Computed values

monoclinic Sb2AsTeSe (space group C2/m, monoclinic) / HSE06+D3(BJ) (remark: doubtful: it includes the strain energy of another functional's geometry) / Sb2AsTe2–Sb2AsSe2 mixing energy (C2/m endmembers as reference) 15.24 meV atom⁻¹